Simulation summary

With LDA, we obtain for Zr2MoCu (P4/mmm) a computed energy gap of 0.00 eV.
Calculations on the (110) face of AuCZr₃ (Cmcm) (9.7-Å-thick slab) with HSE06 yield a computed energy gap of 0.00 eV.
With LDA, we obtain for the (11-20) face of InTi₂ (P6₃/mmc) (4.7-Å-thick slab) a computed energy gap of 0.00 eV.
Calculations on a (100)-oriented film of Mo₆Ta₂W (thickness ≈ 12 Å, indices referred to the ordered cell, Nb substituted for the outermost Mo) with r²SCAN yield a computed energy gap of 0.00 eV.
Calculations on the (010) face of Mo₂V₃W₃ (Immm) (4.4-Å-thick slab) with HSE06 yield a computed energy gap of 0.00 eV.
Calculations on the (11-20) surface of PbCdSnS3 (P3m1) (4.0 Å film) with HSE06 yield a computed energy gap of 2.64 eV.
Calculations on Fe₂SnZr (Fm-3m) with r²SCAN yield a computed energy gap of 0.42 eV.
With HSE06, we obtain for the (11-20) face of HgSe₂Te₃Zn₄ (R3m) (8.5-Å-thick slab) a computed energy gap of 2.20 eV.